DFT results

| formula | space group | experiment | functional | formation energy per atom [eV per atom] |
|---|---|---|---|---|
| Cs4BaI6 | No. 139 | - | r2SCAN+rVV10 | -1.83 |
| cubic InAs | No. 216 | formation enthalpy = -0.304 eV/atom (298 K) | r2SCAN+rVV10 | -0.36 |
| BaPdPtIn2 | No. 107 | - | DFT-LDA | -0.63 |
| delta′-LiAl3 | - | - | r2SCAN meta-GGA | -0.09 |
| AgAlCl4 | No. 31 | - | r2SCAN+rVV10 | -1.45 |
| Na2BeCl4 | No. 31 | Na2BeCl4 (phase not stated): formation enthalpy = -1324.2 kJ/mol, or -1.9606 eV/atom (298 K) | r2SCAN meta-GGA | -1.87 |
| KF2 | No. 12 | - | r2SCAN+rVV10 | -2.03 |
| K2IrC2 | No. 164 | - | r2SCAN+rVV10 | 0.20 |
| BiHgO2I | No. 99 | - | rev-vdW-DF2 | -0.76 |
| LiMg8Ag7Sb8 | I-4m2 | - | LAK | -0.18 |
| Rb4CaF6 | No. 167 | - | r2SCAN meta-GGA | -3.24 |
| RbPdH3 | No. 221 | - | r2SCAN meta-GGA | -0.11 |